[r²SCAN with HSE06 band edges] rhombohedral Ba₂Mg(BO₃)₂ (R3̄m, no. 166), substitutional N impurity at the O site (N(O)): (+1/0) donor level above the valence band = 0.82 eV, donor ionization energy (+1/0) = 5.79 eV, acceptor ionization energy (0/-1) = 2.77 eV, (0/-1) acceptor level below the conduction band = 3.84 eV